First-principles data

gold [Fm-3m], shear plane (111), shear direction [1-10], remaining stresses zero; r2SCAN; small-strain shear modulus: 12.5 GPa